According to r2SCAN-D4/SMD//B3LYP-D4, the aqueous cleavage of the Ge-O bond of Ge(GeH3)3-OH (a cluster model of germanium) by OH⁻ (3 additional explicit H₂O, etchant at 1 mol L⁻¹, associative reaction path) (remark: this method missed its lab check; the change with temperature is unreliable; rough, as its top isn't a saddle) has a common logarithm of the transition-state theory (TST) rate per bond per second in 1 molar etchant at 80 °C of 5.9. At the HSE06 level, H interstitial near the interfaces of ZrO$_2$ on SiO$_2$ on Si(001) (2.1 Å into amorphous SiO$_2$ from interface 2 = first SiO$_2$/ZrO$_2$ boundary, +1 state bonded to 1 O, -1 state bonded to 1 Zr) (remark: one site in one model; one charge is only metastable; this method missed its lab check; includes rebonding) shows an offset ΔQ of the potential energy minima in the configuration coordinate diagram, 0/-1 of 8.2 amu^½ Å. According to r2SCAN ΔSCF on r2SCAN+rVV10 geometries, a Xe atom (bonded to 2 F) of intact adsorbed XeF2 on TiO$_2$(001) (anatase, hydroxylated, terminal OH at 4.7 nm⁻²) (0.78 nm⁻² coverage) (remark: its lab check passed, but had no case like this; the real surface's full reconstruction is left out; at best metastable, as a reacted form is lower; less sure, as electrons probably drifted into a level that the hole pulls down) has a BE(Xe 3d5/2) relative to E$_{vac}$ of the surface prior to adsorption (single-line experimental calibration) of 678.02 eV. According to HSE06 on r2SCAN geometries, cubic SrTiO$_3$ (Pm-3m) doped with Hf on 6.25% of the Ti sites (1.0×10²¹ cm⁻³) (periodic dopants in the neutral charge state, lattice vectors of the r2SCAN-relaxed undoped host, spin-orbit effects omitted) (remark: not checked against measurements; forms that distort the whole host were lower) has an energy shift of the top of the valence band on doping, with the cores of the host atoms lined up of -0.024 eV, a Bloch spectral weight of the VB edge of 100 %, a Hf character at the top of the valence band of 0.0 %, a dopant-induced CB edge shift (host-core reference) of 0.046 eV, an unfolded spectral weight of the conduction band minimum of 88 % and a hafnium character of the conduction band edge of 0.7 %. At the harmonic transition-state theory on optB88-vdW//rev-vdW-DF2 level, the reaction Al(CH3CH(CH2)CH3)3Cl* + ZrCpCl2* → Al(CH3CH(CH2)CH3)2Cl* + Zr(CH3CH(CH2)CH3)CpCl2* on Al-terminated D023-ZrAl3(110) (remark: the same calculation in rev-vdW-DF2 missed its lab check on barriers) shows a log10 of the forward reaction rate per site in s⁻¹ at unit coverages and 200 °C of -4.2, a log10 of the forward reaction rate per site in s⁻¹ at unit coverages and 300 °C of -1.5, a log10 of the forward reaction rate per site in s⁻¹ at unit coverages and 400 °C of 0.5 and a base-10 logarithm of the per-site reverse rate constant in s⁻¹ at 300 °C and unit coverages of 2.9. At the ωB97X-D3(BJ) level, gaseous LaCl3(thf)⁺ (doublet, cation of: trichloro(tetrahydrofuran)lanthanum) shows a shortest central atom–ligand distance d(La–Cl) of 2.540 Å, a maximum centre-to-ligand La–Cl distance of 2.727 Å, a r(La-O) of 2.414 Å, a smallest Cl–La–Cl bond angle of 57 degrees, a widest Cl–La–Cl angle of 125 degrees and a smallest angle between La–Cl and La–O bonds at the same La atom of 93 degrees. According to HSE06, a phosphorus dopant on a sulfur site in cubic ZnS (net spin moment: 1 μB for charge 0, 0 μB for charge -1) has a generalized coordinate change ΔQ, charge states 0/-1 of 2.49 amu^½ Å and a largest atomic displacement between the 0 and -1 charge states of 0.17 Å. At the r2SCAN+rVV10 level, a surface O atom (bonded to 2 Zr, and to Ti of the adsorbate; level with the adsorbate-free surface's top heavy atom; one of 2 alike) beside reacted TiI4 (split into I3Ti (on O and Zr) and I (on Zr)) on bare (-111) surface of monoclinic ZrO$_2$ (0.75 nm⁻² coverage) (remark: other products may be lower) shows a shortest O-Zr bond distance of 2.24 Å, an O-Zr bond length (max) of 2.31 Å and an O(surface)-Ti(adsorbate) bond distance of 1.84 Å. According to optB86b-vdW on r2SCAN geometries, Sn on Zr's site in ZrC [Fm-3m] (remark: not checked against measurements) has a Sn impurity formation energy, referenced to bulk Sn and bulk Zr of 5.88 eV. According to optB88-vdW//rev-vdW-DF2, Ru(PhEt)(chd) adsorbed on Ru(10-15) precovered with 5.9 CO per nm² (1.69 nm² cell, PhEt: ethylbenzene, chd: 1,3-cyclohexadiene) (remark: the same calculation in rev-vdW-DF2 missed its lab check on clean surfaces; a bond is so stretched that an adsorbate may be little more than its pieces; an adsorbate's ring lies on the surface, and has nearly left its metal) has a ΔE$_{ads}$ (negative for stable adsorption) of -4.26 eV. At the LAK with a full core hole on r2SCAN geometries level, an O atom (neighbours Zn at 1.96 Å (which has 4 O), Zn at 2.14 Å (4 O), In at 2.14 Å (6 O), In at 2.21 Å (3 O); 2.95 Å from the defect) at an O vacancy (charge 0; the missing O was bonded to 2 In and 1 Zn; nearest metals In at 1.6 Å, In at 1.9 Å, Zn at 3.4 Å, Zn at 3.4 Å and Zn at 3.5 Å) in amorphous InGaZnO4 of low density (5.53 g/cm³) (1 eV broadening, energy scale calibrated to ZnO's measured peak) (remark: such values missed their lab check; a learned potential made the glass) shows a X-ray absorption onset E$_{onset}$ at the O K edge (0.25 Mb criterion) of 531.64 eV, an O K-edge absorption centroid position in the 528–548 eV window of 537.98 eV and an energy of the absorption maximum in the single-peaked O K-edge spectrum of 533.6 eV. At the r²SCAN level, Cl-substituted CdTe (F-43m, 6.25% Cl occupancy on the Te site, 9.0×10²⁰ cm⁻³) (neutral dopants in a periodic supercell, lattice constants fixed at the undoped r2SCAN+rVV10 values, without SOC) (remark: the same calculation in HSE06 missed its lab check) shows a rigid-band blue shift of the absorption edge of the undoped host at the same electron density of 1.275 eV, a m*$_e$,opt of the undoped host in the RBA at matched carrier density of 0.368 m_e and a rigid-band unscreened plasma energy of the pristine host at equal electron density of 1.84 eV. According to GGA-PBEsol, Al_Ta at the (10-12) twin boundary of WC-type TaN (one impurity atom per 0.69 nm²) (remark: not checked against measurements) has a Δ(2γ_int) per solute atom in the Rice-Wang model, solute at its most stable site on either fracture surface (negative = embrittling) of -1.99 eV. According to LAK on r2SCAN geometries, an In atom (bonded to 6 O; 3.72 Å from the defect) at an O vacancy holding one H (charge -1; as H on metal; the missing O was bonded to 1 In, 1 Ga and 1 Zn; nearest metals In at 1.7 Å, Ga at 1.8 Å, Ga at 2.7 Å, Ga at 3.1 Å and In at 3.7 Å) in amorphous multicomponent oxide with In, Ga and Zn cations in a mole ratio of 3:2:1 (remark: such values missed their lab check, which had only other elements; a learned potential made the glass; metals trap two of the electrons, and in HSE06 such forms are almost never as stable as charge +1; includes a lasting rearrangement of the glass) has a ¹¹⁵In NQCC (C_Q) of 122 MHz. At the r2SCAN molecular dynamics level, one impact of a neutral 15 eV Ar atom on clean GaN(10-10) surface (impacting along the normal, in-plane distances 1.79 Å from the uppermost N and 1.80 Å from Ga 0.3 Å below the top, at 0 K) (remark: one trajectory, not a mean) shows a max. Ar depth relative to the highest host atom (positive below, negative above) of -0.19 Å, a shortest distance reached between the projectile and any gallium atom of 1.87 Å, a shortest distance reached between the projectile and any nitrogen atom of 2.09 Å, a maximum Ga recoil energy in the slab of 1.52 eV and a maximum N recoil energy in the slab of 1.50 eV. At the one-shot HSE06 on r2SCAN+rVV10 orbitals and geometries level, a free-standing (0001) film of hexagonal La$_2$O$_3$, space group P-3m1, 6 cation layers thick (indexing cell 3.9 × 3.9 × 6.1 Å, 2×2 surface supercell, bare faces, 1 Sc-for-La substitution per 53 Å² cell, centrally placed dopants) (remark: not checked against measurements) shows a solution energy (taking up bixbyite Sc2O3 and giving off hexagonal La2O3) of 1.032 eV per Sc.